Computed values

amorphous SiO$_2$ with 4.1 OH/nm², Mo(C6H6)2 adsorbed, in-plane cell area 1.45 nm², pressure of the gas 10 Pa / transition-state theory on optB88-vdW//r2SCAN+rVV10 (remark: not checked against measurements; a structure isn't fully relaxed; one patch of a glass that a learned potential made; the slab has a lower form) / base-10 logarithm of the equilibrium fractional coverage of the intact adsorbate at 250 °C, without reactions: -2.3
amorphous Si$_3$N$_4$ with 4.3 NH$_2$ and 4.3 NH per 100 Å² of surface, MoO2Br2 adsorbed on a full inhibitor layer of acetic acid (bound by AcOH + NH2* → C2H3O2* + NH3; 4.3 per nm²), less one molecule per cell,, in-plane cell area 1.16 nm², pressure of the gas 10 Pa / transition-state theory on optB88-vdW//r2SCAN+rVV10 (remark: not checked against measurements; one patch of a glass that a learned potential made; the slab has a lower form; with estimated vibrations) / base-10 logarithm of the equilibrium fractional coverage of the intact adsorbate at 400 °C, without reactions: -4.0
clean W(110) surface, HfCl4 adsorbed on a full inhibitor layer of diethyl sulfide (bound by Et2S → C2H5S* + C2H5*; 2.7 per nm²), less one molecule per cell,, in-plane cell area 1.48 nm², pressure of the gas 10 Pa / transition-state theory on optB88-vdW//r2SCAN+rVV10 (remark: not checked against measurements; with estimated vibrations) / base-10 logarithm of the equilibrium fractional coverage of the intact adsorbate at 250 °C, without reactions: 0.0